crystal; space group; case; method; remark; result
hexagonal La2O3; P-3m1; Al on La's site next to F on O's site, charge 0, spin 1/2, on the O site with 6 La at a mean 2.73 Å, about C1 symmetry, nucleus: F with 5 La at 2.56 to 2.91 Å and 1 O at 2.94 Å, part of the defect, 2.72 Å from the atom with the most spin; r2SCAN on HSE06 geometries; the cell is far too small for this state; site spin magnetisation (Voronoi-cell integration) 0.002 electrons
C (carbon); Fd-3m, cubic; Li(C), charge -1, spin 1, about Cs symmetry, nucleus: C with 4 C at 1.53 to 1.55 Å, 2.38 Å from the atom with the most spin, mean of 2 alike; r2SCAN on HSE06 geometries; -; site spin magnetisation (Voronoi-cell integration) 0.035 electrons
baddeleyite-type hafnia; -; Sc(Hf)–Ta(Hf) center, charge -1, spin 1/2, about C1 symmetry, nucleus: Hf with 7 O at 2.01 to 2.27 Å, 4.01 Å from the atom with the most spin; DD-PBE0 on HSE06 geometries; -; site spin magnetisation (Voronoi-cell integration) 0.003 electrons
4H-silicon carbide; P63mc, hexagonal; Ti(Si)–C(i) center, 4H polytype, charge -1, spin 1/2, on the quasi-cubic site of Si, about Cs symmetry, nucleus: Si with 4 C at 1.85 to 1.90 Å, 2.89 Å from the atom with the most spin, mean of 2 alike; DD-PBE0 on HSE06 geometries; -; site spin magnetisation (Voronoi-cell integration) 0.004 electrons
monoclinic zirconium dioxide; -; Cl(O)–Y(Zr) center, charge +1, spin 1/2, on the O site with 3 Zr at a mean 2.09 Å, about C1 symmetry, nucleus: Y with 6 O at 2.17 to 2.36 Å and 1 Cl at 2.74 Å, part of the defect, 3.76 Å from the atom with the most spin; hybrid DFT (HSE06); this charge is never the stable one; "site spin magnetisation (Voronoi-cell integration) -0.001 electrons; Nd↑ − Nd↓ in the atom's PAW sphere -0.001 electrons"
beta-Si3N4; P63/m; Pd on Si's site, charge 0, spin 1, about C1 symmetry, nucleus: Si with 4 N at 1.69 to 1.74 Å, 3.1 Å from the atom with the most spin; DD-PBE0 on HSE06 geometries; the ground state is unsure; site spin magnetisation (Voronoi-cell integration) 0.007 electrons
β-Ga2O3; C2/m; S on O's site next to Zn on Ga's site, charge 0, spin 1/2, on the Ga site with 4 O at a mean 1.84 Å and the O site with 3 Ga at a mean 1.91 Å, about Cs symmetry, nucleus: Ga with 5 O at 1.94 to 2.12 Å and 1 S at 2.32 Å, 2.32 Å from the atom with the most spin, mean of 2 alike; hybrid DFT (HSE06); this charge is never the stable one; "site spin magnetisation (Voronoi-cell integration) -0.002 electrons; s-projected spin magnetization within the atom's PAW sphere -0.003 electrons; PAW-sphere p spin population of the atom -0.004 electrons"
rutile SnO2; P42/mnm; Cr on Sn's site, charge +1, spin 1/2, about D2h symmetry, nucleus: Sn with 6 O at 2.05 to 2.14 Å, 3.72 Å from the atom with the most spin, mean of 4 alike; PBEsol on HSE06 geometries; the ground state is unsure; site spin magnetisation (Voronoi-cell integration) 0.002 electrons
HfZrO4 (HZO); Pc, monoclinic; Si(Hf)–V(O) center, polar orthorhombic phase, Hf and Zr in alternate (001) planes, charge +1, spin 1/2, on the O site with 2 Hf and 2 Zr at a mean 2.19 Å, about C1 symmetry, nucleus: Hf with 6 O at 2.02 to 2.28 Å, with the most spin; hybrid DFT (HSE06); this charge is never the stable one; "site spin magnetisation (Voronoi-cell integration) 0.272 electrons; s-projected spin magnetization within the atom's PAW sphere 0.004 electrons; PAW-sphere p spin population of the atom 0.007 electrons; Nd↑ − Nd↓ in the atom's PAW sphere 0.142 electrons"
silicon-I; -; Au(Si)–Mn(i) center, charge -1, spin 5/2, about C3v symmetry, nucleus: Si with 4 Si at 2.36 Å, 4.51 Å from the atom with the most spin, mean of 3 alike; DD-PBE0 on HSE06 geometries; sensitive to the k-mesh; site spin magnetisation (Voronoi-cell integration) 0.007 electrons
wurtzite GaN; P63mc; Mn on Ga's site, charge +1, spin 3/2, about Cs symmetry, nucleus: Mn with 4 N at 1.87 to 1.91 Å, part of the defect and with the most spin; DD-PBE0 on HSE06 geometries; -; site spin magnetisation (Voronoi-cell integration) 2.992 electrons
diamond-cubic Ge; Fd-3m; Ru on Ge's site, at the measured lattice, charge -1, spin 1/2, about C3v symmetry, nucleus: Ge with 1 Ru at 2.37 Å and 3 Ge at 2.45 Å, 2.37 Å from the atom with the most spin; PBEsol on HSE06 geometries; sensitive to the k-mesh; site spin magnetisation (Voronoi-cell integration) 0.061 electrons